{"formula": "cubic perovskite BaNbO3", "sg": "Pm-3m", "case": "Na substituting for Nb, 1 in 8", "xc": "r²SCAN+SOC", "remark": "doubtful", "density of states within about 0.4 eV of the Fermi level [states/eV per atom]": 0.187}
{"formula": "Hf₂TaSSe₅", "case": "neutral Se vacancy defect (site 1 of 5) in a sheet, 27-site supercell", "xc": "HISS", "work function [eV]": 4.94}
{"formula": "HfPdAgIn (110)", "sg": "F4̄3m, no. 216", "case": "slab thickness = 11.6 Å", "xc": "r²SCAN+rVV10", "work function [eV]": 4.44}
{"formula": "HoAu₂Si₂ (100)", "sg": "I4/mmm, no. 139", "case": "slab thickness = 4.2 Å", "xc": "PBEsol", "calculated band gap [eV]": 0.00}
{"formula": "CsBeCuS₂", "sg": "Cmme, no. 67", "case": "Ga replacing Be, 1 in every 8 substituted", "xc": "r²SCAN+D3(BJ)", "calculated widest gap near the Fermi level [eV]": 1.847, "calculated gap between filled and empty levels [eV]": 0.000}
{"formula": "ZrTaIr₂", "sg": "P4/mmm, no. 123", "xc": "r2SCAN", "density of states within about 0.4 eV of the Fermi level [states/eV per atom]": 0.671}
{"formula": "PdGaO2", "sg": "R-3m", "case": "(11-20) surface, 7.3 Å film", "xc": "r2SCAN", "surface energy [J/m²]": 1.41}
{"formula": "TaMoN₂", "sg": "P6̄m2, no. 187", "xc": "PET-OMAD-S (machine-learned potential)", "lowest optical phonon at the zone centre (negative if imaginary) [cm⁻¹]": 105.5}
{"formula": "M-type GdTaO4", "sg": "C2/c", "case": "Zr substituting for Gd, 1 in 4", "xc": "PBEsol", "calculated widest gap near the Fermi level [eV]": 3.476, "calculated gap between filled and empty levels [eV]": 0.000}
{"formula": "TaSe₃", "sg": "P2₁/m, no. 11", "case": "Fe replacing Ta (site 2 of 2), 1 in every 8 substituted", "xc": "HSE06", "remark": "doubtful: it includes the strain energy of another functional's geometry", "substitution energy [eV]": 3.19}
{"formula": "Ra₂SrPo₃ (101̄0)", "sg": "P3̄m1, no. 164", "case": "slab thickness = 17.4 Å", "xc": "HISS", "electron affinity [eV]": 3.26}
{"formula": "LaYO₂ (101̄0)", "sg": "R3̄m, no. 166", "case": "slab thickness = 11.0 Å", "xc": "PBEsol", "work function [eV]": 2.66}